PBE0-D4//rev-vdW-DF2 gives solid W(C12H10N3)2(NtBu)2 (C12H10N3 has SMILES c1ccc(N=N[N-]c2ccccc2)cc1) (crystal of discrete molecules packed in P-1, 2 f.u. in the primitive cell) (remark: the same calculation in rev-vdW-DF2 missed its lab check on differences between like compounds) an energy of sublimation in the static-lattice approximation of 162.8 kJ mol⁻¹, a latent heat of sublimation at 298 K, estimated by subtracting 2RT from the static energy of 157.8 kJ mol⁻¹ and a DFT-D4 dispersion term in the electronic sublimation energy of 194.0 kJ mol⁻¹.

HSE predicts that Au_Se in free-standing monolayer 2H-WSe2 (remark: not checked against measurements) has a formation energy when neutral (from fcc Au and solid Se) of 3.44 eV.

ωB97M-V//ωB97X-D3(BJ) gives the gas-phase dissociative ionization e⁻ + ScCl3(OH2) → ScCl2(OH2)⁺ + Cl + 2 e⁻ (remark: not checked against measurements) a thermochemical onset at 0 K of 11.48 eV.

r²SCAN gives a Si dangling bond (backed by three Si) near the interface of SiO2 on Si0.75Ge0.25(001) strained to Si (0.8 Å into the Si0.75Ge0.25 from interface 2, total charge -1, reaction: Si-H + H in a bond of the channel → bare Si + H2) (remark: one path at one site in one model; the bonds that change differ from those named; the products have a lower arrangement; the same calculation in HSE06 missed its lab check) an energy of the final state relative to the neutral dangling bond alone, H2 in the gas and an electron at the conduction edge of Si0.75Ge0.25 of 0.53 eV.